LDA run on As4Ca3In2 in C2/m finished: ΔHf = -0.83 eV/atom
r²SCAN run on ordered Ba0.5Sr0.5Au2Sn2 in P4mm finished: ΔHf = -0.62 eV/atom
r²SCAN run on TiCo3CuAl in Amm2 finished: ΔHf = -0.24 eV/atom
HSE06 run on B6NbV in Cm finished: ΔHf = -0.49 eV/atom
r²SCAN run on Ag7Ni in C2/m finished: ΔHf = 0.10 eV/atom
PET-MAD-S 1.6 (machine-learned potential) run on ordered Zr0.75Ti0.25Sb0.5As0.5 in P-6m2, P3m1 configuration, 15% heteroatomic pairs (remark: doubtful: a label or description may not fit the structure that was computed) finished: ΔHf = -1.06 eV/atom
PET-OMat-S (machine-learned potential) run on CrMn3P4 in Pm finished: ΔHf = -0.63 eV/atom
r2SCAN+rVV10 run on ordered Zn0.5Hg0.5Se in P21/m finished: ΔHf = -0.42 eV/atom
PBEsol run on AgCu4Ru2 in R3m finished: ΔHf = 0.25 eV/atom
mBEEF run on Rb2AgHoF6 in P4/mcc (remark: doubtful: it includes the strain energy of another functional's geometry) finished: ΔHf = -3.15 eV/atom
PBEsol run on Al2Au2Y in I4/mmm finished: ΔHf = -0.74 eV/atom
r2SCAN-L run on BeTe7Zn6 in R3 finished: ΔHf = -0.52 eV/atom